We ran PET-MAD-S 1.6 (machine-learned potential) on hexagonal WC in P-6m2 and found that its E_f is -0.22 eV/atom. Measurements on it find a formation enthalpy of -38.1 kJ/mol (hexagonal, 298 K, error above 10%).

When TiSnSe4 in I-4m2 is calculated with DFT (PBEsol), the E_f is -0.51 eV/atom.